The reaction FC6H4NH2 → C6H5FN* + H* (by N-H scission) on clean Ru(0001) (lateral cell area: 1.01 nm²) was studied in optB88-vdW//r²SCAN+rVV10 (remark: not checked against measurements), where its reaction energy from the separated reactants to the adsorbed products, with the surface annealed equals -2.55 eV. Within rev-vdW-DF2, the reaction CCHCHCCCHO* → CCHCHCCCO* + H* on Mo(111) (remark: not checked against measurements) is found to have a surface reaction energy ΔE, each adsorbate in its own cell of -0.27 eV. Within RPBE//rev-vdW-DF2, the reaction chd* → cyclo[CH2CHCHCHCHCH]* + H* on Si-terminated tetragonal MoSi2(112) (chd: 1,3-cyclohexadiene) (remark: not checked against measurements) is found to have a surface reaction energy ΔE, each adsorbate in its own cell of 0.16 eV. Within ωB97M-V//r²SCAN+rVV10, the reaction C5H13O3Si* + H* → C5H14O3Si at a full inhibitor layer of trimethoxy(propyl)silane (bound by Si(nPr)(OMe)3 + H* → SiC5H13O2* + CH4O; 2.8 per nm²) on amorphous SiO2 with 4.1 OH per nm² (1.45 nm² cell) (remark: r2SCAN+rVV10 missed its lab check on layers' densities and losses; one patch of a glass that a learned potential made; the slab has a lower form) is found to have a reaction energy ΔE, products in the adsorbed state of 2.76 eV, an energy of reaction to the separated products of 3.84 eV and a ΔE_des (gaseous product) of 1.07 eV. Within r²SCAN+rVV10, the etch step *AlH2 + *H → AlH3(g) (the Al is an adatom, and takes H from the terrace) on Al(111) with 8.2 H per nm² on its terrace (1.10 nm² cell) (remark: not checked against measurements) is found to have an overall reaction energy to the desorbed products of 0.69 eV, a reaction energy with the products still adsorbed of -0.07 eV, an energy to desorb the gaseous product of 0.77 eV, a reaction energy to the adsorbed product in its lowest form found of -0.62 eV and a product desorption energy from the most stable adsorption geometry found of 1.32 eV. The etch step F2(g) → F (on a further Si and a further Si) + F (on its neighbour Si), with the surface's Si-Si parted (the first reaction of F2 near the Ge-Si back bond of (*Si)2(*SiH)GeH; Ge in place of the reacting Si atom) on Si(100)-(2×1):H with one H on each dimer atom (lateral cell area of 1.18 nm²) was studied in HSE06-D3(BJ)//r²SCAN+rVV10 (remark: not checked against measurements), where its ΔE_rxn (separated reactants → product) equals -5.35 eV. The reaction [C4H4N]* + HfCl4 → Cl* + [C4H4N]HfCl3 at a full inhibitor layer of pyrrole (bound by pyrrole + OH* → C4H4N* + H2O; 3.3 per nm²) on a-HfO2 with an OH site density of 6.7 sites/nm² (lateral cell area: 1.19 nm²) was studied in r²SCAN+rVV10 (remark: not checked against measurements; one patch of a glass that a learned potential made; other bonds change too), where its E(separated products) − E(separated reactants) equals -0.10 eV. Within PBE0-D3(BJ) on r²SCAN+rVV10 geometries, the reaction B-N + H2O → B-OH + H-N of one molecule with one B-N bond in amorphous SiBCN with 8 at.% H (Si28B24N54C8H10 model) (one scissile bond of 1.45 Å picked for a low-energy TS, attacked B centre bearing 3 N, departing N bearing 1 H and 2 B at 104° and 118° to the scissile bond) (remark: the same calculation in r2SCAN+rVV10 missed its lab check on reaction energies; the glass is a bond-switching model; this glass's gap and easiest reactions may be those of defects; the attacked bond doesn't fully break) is found to have a net reaction energy E_rxn (reference: molecule in vacuum and empty glass matrix, negative values favorable) of -2.20 eV. The reaction MoO2Cl2 → MoO2Cl* + Cl* at a full inhibitor layer of bis(dimethylamino)dimethylsilane (bound by SiMe2(NMe2)2 → SiC4H12N* + C2H6N*; 1.3 per nm²) on clean W(110) (lateral cell area: 1.48 nm²) was studied in r²SCAN+rVV10 (remark: not checked against measurements; other bonds change too), where its reaction energy before product desorption, relative to the separated reactants equals -4.53 eV. the reaction AlI* + H* → Al* + HI* on Al/Ni-terminated NiAl(110) was studied in rev-vdW-DF2 (remark: this method puts whole depositions too far uphill), where its surface reaction energy ΔE, each adsorbate in its own cell equals 2.05 eV. the surface dissociation step CH3N* + * → CH2N* + H* on Al/Ir-terminated IrAl(110) was studied in r²SCAN+rVV10//rev-vdW-DF2 (remark: not checked against measurements), where its surface reaction energy ΔE, each adsorbate in its own cell equals -0.39 eV. Within optB88-vdW//rev-vdW-DF2, the reaction CH3NC(CH3)NC* → CH2NC(CH3)NC* + H* on Ni(111) (remark: not checked against measurements) is found to have a surface reaction energy ΔE, each adsorbate in its own cell of 0.13 eV. cleavage of hydrogen from surface-bound SiH2F, with SiHF and H both staying adsorbed, on Mo5Si3(110) terminated by silicon was studied in rev-vdW-DF2 (remark: not checked against measurements), where its surface reaction energy ΔE, each adsorbate in its own cell equals -0.02 eV. HCOOH(ads) → HCOO(ads) + H(ads) on Rh(111) at a C precoverage of 4.0 nm⁻² (simulation cell of 1.01 nm² in the surface plane) was studied in rev-vdW-DF2 (remark: not checked against measurements), where its surface reaction energy ΔE, each adsorbate in its own cell equals -0.21 eV. Within RPBE//rev-vdW-DF2, the reaction C2* → 2 C* on Si-terminated PtSi(011) (axes b < a < c) (remark: not checked against measurements) is found to have a surface reaction energy ΔE, each adsorbate in its own cell of 1.75 eV. The reaction Si-Si + H2 → Si-H + H-Si of one molecule with one Si-Si bond in non-crystalline SiC hydrogenated to 42 at.% H (cell formula Si40C44H60) (one site selected for a low-lying transition state, d(Si–Si) = 2.4 Å, attacked Si with 3 C and 1 Si neighbors, leaving Si with 3 C and 1 Si, ∠ at the latter = 96°, 101° and 118° from this bond) was studied in rev-vdW-DF2 on r²SCAN+rVV10 geometries (remark: the same calculation in r2SCAN+rVV10 missed its lab check on reaction energies; the glass is a bond-switching model), where its net reaction energy E_rxn (reference: molecule in vacuum and empty glass matrix, negative values favorable) equals 0.51 eV. Within r²SCAN+rVV10//rev-vdW-DF2, the elementary step CH3CH2C(O)CHCHCHCH* + O* → CH3CHC(O)CHCHCHCH* + OH* on Ir(111) (remark: not checked against measurements) is found to have a surface reaction energy ΔE, each adsorbate in its own cell of -0.30 eV. Within rev-vdW-DF2, the surface dissociation step CH3I* + * → CH3* + I* on Ni/Si-terminated NiSi(111) (remark: not checked against measurements) is found to have a surface reaction energy ΔE, each adsorbate in its own cell of -2.17 eV. Within rev-vdW-DF2//r²SCAN+rVV10, the reaction [C2H5O]* + Ru(EtCp)2 → EtCp* + [C2H5O]Ru(EtCp) (Ru(EtCp)2 = bis(ethylcyclopentadienyl)ruthenium) at a full inhibitor layer of ethanol (bound by EtOH → C2H5O* + ½ H2; 4.7 per nm²), less one molecule per cell, on clean Cu(111) (lateral cell area: 1.48 nm²) (remark: not checked against measurements) is found to have an E(separated products) − E(separated reactants) of 2.04 eV. Within rev-vdW-DF2//r²SCAN+rVV10, the reaction [C4H10O3P]H* + Hf(NMe2)4 → [C4H10O3P]Hf(NMe2)3* + HNMe2 (Hf(NMe2)4 = tetrakis(dimethylamido)hafnium) at a full inhibitor layer of butylphosphonic acid (bound by BuPO3H2 + OH* → PC4H10O3* + H2O; 3.4 per nm²) on amorphous TiO2 with 4.1 OH per nm² (1.46 nm² cell) (remark: not checked against measurements; one patch of a glass that a learned potential made) is found to have a reaction energy before product desorption, relative to the separated reactants of -1.74 eV. Within optB88-vdW//rev-vdW-DF2, the reaction AlH(CH3)2I* → AlH(CH3)I* + CH3* on Al-terminated Al3Ta(110) (remark: this method puts whole depositions too far uphill) is found to have a surface reaction energy ΔE, each adsorbate in its own cell of -0.28 eV. Within HSE06-D3(BJ)//r²SCAN+rVV10, the reaction SiH2CH3* → SiH2* + CH3* (decomposition of an adsorbed fragment; the group's CH3 moves to a surface Si atom that is three or more bonds from its site, and its Si atom bonds to a surface Ge atom that is two bonds from its site) at the two atoms of one dimer (Si-SiH2CH3 and Si-H) on otherwise adsorbate-free Si0.5Ge0.5(001) 2×1 surface, epitaxially strained to Si (−2.0%) (2.36 nm² slab cell) (remark: not checked against measurements; one random arrangement of the alloy) is found to have an energy of reaction to the product, lowest-energy site found of -0.54 eV. Within r²SCAN+rVV10//rev-vdW-DF2, the reaction CHNH* → HCN* + H* on Si-terminated MnP-type RhSi(011) (axes b < a < c) (remark: not checked against measurements) is found to have a surface reaction energy ΔE, each adsorbate in its own cell of 0.60 eV. the elementary step CH3C* → CH2C* + H* on the Si-terminated (210) surface of HfSi (cell with b < c < a) was studied in RPBE//rev-vdW-DF2 (remark: not checked against measurements), where its surface reaction energy ΔE, each adsorbate in its own cell equals 0.30 eV. Within HSE06-D3(BJ)//r²SCAN+rVV10 with a CCSD(T) cluster correction, the reaction H2(g) + Br* → H* + HBr(g) (exchange with a surface group; the two bonds swap partners) at a surface Ge atom on Ge(111):Br (1.25 nm² slab cell) (remark: not checked against measurements) is found to have an E(separated products) − E(separated reactants) of 0.69 eV, a reaction energy ΔE, separated reactants → adsorbed products (before desorption) of 0.41 eV and a desorption energy of the volatile product of 0.28 eV. CH3CH* → CH3* + CH* on Al/Rh-terminated RhAl(110) was studied in optB88-vdW//rev-vdW-DF2 (remark: not checked against measurements), where its surface reaction energy ΔE, each adsorbate in its own cell equals 0.42 eV. SiH3I* ⟶ SiH2I* + H* at the Ni-terminated (100) facet of δ-phase Ni2Si (lattice constants b < a < c) was studied in optB88-vdW//rev-vdW-DF2 (remark: not checked against measurements; a pose with a barely broken bond is lower), where its surface reaction energy ΔE, each adsorbate in its own cell equals -0.21 eV. Within optB88-vdW//rev-vdW-DF2, Ti(CH3CH(CH2)CH3)Br3(ad) → Ti(CH3C(CH2)CH3)Br3(ad) + H(ad) (Al3Ti(110) slab, Al termination) (remark: this method puts whole depositions too far uphill) is found to have a surface reaction energy ΔE, each adsorbate in its own cell of 0.44 eV. cleavage of hydrogen from surface-bound SiHF, with SiF and H both staying adsorbed, on TaSi2(10-12) terminated by silicon was studied in optB88-vdW//rev-vdW-DF2 (remark: not checked against measurements; the surface itself rearranges), where its surface reaction energy ΔE, each adsorbate in its own cell equals -0.07 eV. Within rev-vdW-DF2, the reaction Ti(CH3CH(CH3)O)3(NH2)* → Ti(CH3CH(CH3)O)3(NH)* + H* on N/Ti-terminated TiN(100) (remark: this method puts whole depositions too far uphill) is found to have a surface reaction energy ΔE, each adsorbate in its own cell of 0.94 eV. Within rev-vdW-DF2, SiH2Cl* → SiH2* + Cl* on the Si-terminated C54-TiSi2(111) surface (remark: not checked against measurements) is found to have a surface reaction energy ΔE, each adsorbate in its own cell of 0.00 eV. Within r²SCAN+rVV10//rev-vdW-DF2, the reaction MoOI2* → MoI2* + O* on Si-terminated Mo3Si(110) (remark: this method puts whole depositions too far uphill) is found to have a surface reaction energy ΔE, each adsorbate in its own cell of 0.31 eV.